We ran r2SCAN on HSE06 geometries on Ir on Ga's site in InGaZnO4 (space group P2/m) (Ga and Zn ordered in rows, charge +3, spin 1/2, about Cs symmetry, nucleus: In with 6 O at 2.15 to 2.23 Å, 4.87 Å from the atom with the most spin) (remark: the isotropic part lacks core polarization) and found that its A_iso(¹¹⁵In) is -15.0 MHz and its axial hyperfine parameter b for indium-115 (with A∥ = a + 2b) is -0.24 MHz.
When the gas-phase dissociation Ge(CH2SiMe3)Cl3 → GeCl3 + CH2SiMe3 is calculated with PBE0-D3(BJ)//ωB97X-D3(BJ) (remark: not checked against measurements), the bond dissociation energy (BDE) at 0 K is 3.33 eV.
When the aqueous cleavage of the Si-O bond of SiF3-OSi(CH3)3 (a cluster model of a silylated oxide or low-k film) by HF with H3O⁺ (explicit solvation by 3 extra waters, 1 molar etchant in preassociated form, associative channel) is calculated with ωB97M-V/SMD//B3LYP-D4 (remark: this method missed its lab check), the electronic energy of the pre-reaction complex with respect to the separated reactants is -32.3 kJ mol⁻¹, the relative electronic energy of TS1 (Si–F formation and H transfer, separated reactants set to zero) is -22.9 kJ mol⁻¹, the electronic energy of formation of the first intermediate (adduct) from the isolated reactants is -49.5 kJ mol⁻¹, the electronic energy change from the isolated reactants to transition state 2 (hydrogen transfer) is -34.6 kJ mol⁻¹, the electronic energy of the adduct intermediate IM2 with respect to the separated reactants is -46.0 kJ mol⁻¹ and the electronic energy of TS3 (Si–O bond formation) relative to separated reactants is -45.3 kJ mol⁻¹.
When the dissociative attachment process e + MoO₂Cl → O + MoOCl⁻ in the gas phase is calculated with PBE0-D3(BJ)//ωB97X-D3(BJ) (remark: not checked against measurements; a ground state's spin is unsure), the thermochemical reaction threshold ΔE(0 K) is 4.73 eV.
We ran r2SCAN+rVV10 on a free-standing (011) slab of polar orthorhombic (Pca21) HfO₂ with 6 cation layers (polar c axis, 37 Å² surface cell with 3 H₂O adsorbed per face and 1 H⁺ moved from the P+ face to the P− face) (remark: not checked against measurements) and found that its surface stress along the 5.22 Å cell edge (tensile positive) is -0.66 N/m, its surface stress perpendicular to the 5.22 Å cell edge (tensile positive) is 1.07 N/m and its magnitude of the surface shear stress along the 5.22 Å cell edge is 0.02 N/m.
We ran DFT (r2SCAN) on a Ga atom (bonded to 5 O; 2.66 Å from the defect) at interstitial H (charge +1; as a hydroxyl; nearest metals Zn at 2.4 Å, In at 2.4 Å, Zn at 2.6 Å, Ga at 2.7 Å and Zn at 2.9 Å) in amorphous In-Ga-Zn oxide (In:Ga:Zn = 2:2:1) (remark: not checked against measurements; a learned potential made the glass; without the cell's charged background, about 0.2 eV higher per unit of positive charge; with the core hole its sign may differ) and found that its Ga 1s BE shift (initial state only) vs. mean Ga BE of the defect-free film is -0.11 eV and its initial-state Ga 1s core-level binding energy shift relative to the same atom in the defect-free structure is 0.10 eV.
We ran rev-vdW-DF2 on a Ru adatom on bare TaC(100) (remark: the same calculation in r2SCAN+rVV10 missed its lab check on metal adatoms) and found that its adsorption energy relative to the free atom (negative = bound) is -5.193 eV.
We ran DFT (r2SCAN) on interstitial H in diamond cubic Si (space group Fd-3m) (net spin 0 μB at charge +1 and 1 μB at charge 0) (remark: one charge is never the lowest (negative U); this method missed its lab check) and found that its trap level E_t − E_v (0/1+) is 0.62 eV and its donor ionization energy (0/1+) is 0.16 eV. In experiments on Si (Fd-3m), the defect level below the conduction band is 0.175 eV (for H, donor (0/+), bond-centred interstitial H, ionization enthalpy, in situ DLTS) and the defect level below the conduction band is 0.16 eV (for H, donor, isolated interstitial hydrogen).
When a pair of neutral Mn and Kr atoms in vacuum (lowest state found, referenced to the free atoms) is calculated with scalar-relativistic Hartree-Fock (remark: not checked against measurements), the interaction energy ΔE_int at 0.6 Å is 853.0 eV, the interaction energy ΔE_int at 0.7 Å is 511.5 eV, the interaction energy ΔE_int at 0.8 Å is 312.9 eV, the interaction energy ΔE_int at 0.9 Å is 195.6 eV, the interaction energy ΔE_int at 1 Å is 127.4 eV and the interaction energy ΔE_int at 1.1 Å is 84.63 eV.
When a Zn atom (bonded to 4 O; 3.43 Å from the defect) at interstitial H (charge -1; as a hydroxyl; nearest metals Zn at 2.7 Å, Ga at 2.7 Å, Zn at 2.7 Å, In at 2.8 Å and In at 3.0 Å) in amorphous mixed oxide of indium, gallium and zinc in the atomic proportions 4:2:3 is calculated with HSE06 on r2SCAN geometries (remark: such values missed their lab check; a learned potential made the glass; metals trap two of the electrons, and in HSE06 such forms are almost never as stable as charge +1; includes a lasting rearrangement of the glass), the zinc-67 quadrupolar coupling C_Q is 16.6 MHz.
We ran r2SCAN+rVV10 on a free-standing ZrO₂ slab (parent phase: tetragonal P42/nmc, orientation: (101), cation layers: 5) (indexing cell: 3.6 × 3.6 × 5.2 Å, adsorbates: none) (remark: not checked against measurements) and found that its mean interplanar spacing of cation planes 1 and 2 over both film surfaces, indexed from each surface inwards is 2.905 angstrom and its mean interplanar spacing of cation planes 2 and 3 over both film surfaces, indexed from each surface inwards is 2.947 angstrom.
When a C atom (bonded to 4 Si at 1.83 to 2.06 Å; 1.8 Å from the defect's centre; 1.1 Å into the 4H-SiC from the interface at the Si face (0001) of 4H-SiC) at a Si dangling bond (backed by three C) (charge +1; 1.0 Å into the 4H-SiC from the interface at the Si face (0001) of 4H-SiC) in a stack of SiO₂ on the {0001} faces of 4H-SiC (structural model 3) is calculated with PBEsol ΔSCF on HSE06 geometries (remark: atoms' shifts narrowly missed their lab check; one small model of the interface), the C 1s binding energy shift with respect to the same atom without the defect is 0.90 eV, the initial-state contribution to the C 1s core-level shift relative to the same atom without the defect is 1.03 eV and the final-state contribution to the C 1s core-level shift relative to the same atom without the defect is -0.13 eV.
When *CH₃CH₂CHC → *CH₃CHCHC + *H on NbSi₂(101̄2) (Si-terminated) is calculated with RPBE//rev-vdW-DF2, the forward activation barrier from the adsorbed reactant is 1.19 eV.
When the reaction Ti(N(CH3)2)2Cl2* + H* → Ti(N(CH3)2)Cl2* + HN(CH3)2* on N/Ti-terminated TiN(100) is calculated with rev-vdW-DF2 (remark: this method puts whole depositions too far uphill), the ΔE_rxn (species adsorbed separately) is 0.46 eV.
When a pair of neutral Mo and Xe atoms in vacuum (lowest state found, referenced to the free atoms) is calculated with scalar-relativistic CCSD(T) (remark: not checked against measurements), the interaction energy ΔE_int at 1.4 Å is 60.57 eV, the interaction energy ΔE_int at 1.5 Å is 41.20 eV, the interaction energy ΔE_int at 1.6 Å is 28.12 eV, the interaction energy ΔE_int at 1.8 Å is 13.23 eV, the interaction energy ΔE_int at 2 Å is 6.369 eV and the interaction energy ΔE_int at 2.4 Å is 1.622 eV.
We ran ωB97M-V//ωB97X-D3(BJ) on the gas-phase dissociation Sc(MeCp)⁺ → Sc⁺ + MeCp (remark: not checked against measurements) and found that its energy of dissociation at 0 K is 4.52 eV.